- tetragonal AuGaCl$_4$ in I$\bar{4}$: WC harmonic mean of the directional hole effective masses 3.539 m_0
- hexagonal BaAlBO$_3$F$_2$ in P6$_3$/m, at 4 GPa: LMBJ (remark: doubtful) harmonic mean of the directional hole effective masses 6.494 m_0
- cubic LiHfRhGe in F$\bar{4}$3m: DFT-LDA (remark: doubtful) harmonic mean of the directional hole effective masses 0.869 m_0
- tetragonal Sc$_2$B$_3$N$_5$ in I$\bar{4}$m2: SCAN+rVV10 (remark: doubtful) harmonic mean of the directional hole effective masses 1.035 m_0
- rhombohedral magnesium carbodiimide in R$\bar{3}$m, -1.5% biaxial strain in the (11-20) plane: DFT (PBEsol) harmonic mean of the directional hole effective masses 1.159 m_0, strain energy E$_s$ 4.713 meV per atom, average in-plane stress (tensile positive) -4.520 GPa
- orthorhombic CH$_3$Cl$_3$Sn in Pnma, at 3 GPa: r2SCAN+D3(BJ) (remark: doubtful) harmonic mean of the directional hole effective masses 1.182 m_0
- tetragonal CFN in P4/nmm: optB88-vdW (remark: doubtful) harmonic mean of the directional hole effective masses 2.781 m_0
- Sr4N2HBr in R-3m: LAK (remark: doubtful) harmonic mean of the directional hole effective masses 5.344 m_0
- monoclinic K$_2$TeBr$_4$I$_2$ in C2/m, -2% biaxial strain in the (010) plane: DFT (PBEsol) harmonic mean of the directional hole effective masses 0.881 m_0, strain energy E$_s$ 2.024 meV per atom, average in-plane stress (tensile positive) -0.431 GPa
- orthorhombic Mg$_2$SnSe$_4$ in Cmc2$_1$: DFT (r2SCAN) (remark: doubtful) harmonic mean of the directional hole effective masses 0.675 m_0
- orthorhombic C$_2$F$_3$N in Cmc2$_1$, at 3 GPa: DFT-LDA (remark: doubtful) harmonic mean of the directional hole effective masses 4.478 m_0
- cubic Ba$_2$GaTaO$_6$ in Fm$\bar{3}$m: mTASK (remark: doubtful) harmonic mean of the directional hole effective masses 1.332 m_0
- Sr2Ca2SiGe in Imma, -1.5% biaxial strain in the (001) plane: GLLB-SC harmonic mean of the directional hole effective masses 0.460 m_0
- rhombohedral ScGaB$_2$O$_6$ in R$\bar{3}$: DFT (PBEsol) harmonic mean of the directional hole effective masses 2.025 m_0, G$_H$ 93.68 GPa, Hill Young's modulus E$_H$ 240.7 GPa, c$_{11}$ 380.7 GPa, c$_{12}$ 143.8 GPa
- rhombohedral Bi2Te3 in R-3m, +1.6% uniaxial strain along [0001]: r2SCAN+D3(BJ) harmonic mean of the directional hole effective masses 0.216 m_0; vs measured: unstrained Bi2Te3 (R-3m): hole mass 0.21 m_e (300 K)
- PbCdF4 in P4/mmm, at 10 GPa: DFT (PBEsol) harmonic mean of the directional hole effective masses 2.094 m_0